First-principles data

InTaS2 [#160]
functional: r2SCAN+rVV10
magnetization M: 0.00 μB/atom

Ba3W2O9 [#164]
functional: r²SCAN
magnetization M: 0.00 μB/atom